Simulation summary

r²SCAN on HSE06 geometries gives an interstitial Hf atom in silicon (Si) (charge +2, spin 1, about C3v symmetry, nucleus: Si with 4 Si at 2.35 to 2.36 Å, 5.96 Å from the atom with the most spin, mean of 3 alike) (remark: the ground state is unsure; the isotropic part lacks core polarization) an isotropic ²⁹Si hyperfine coupling a of -7.19 MHz and an axial ²⁹Si hyperfine coupling b (A∥ = a + 2b) of -0.34 MHz.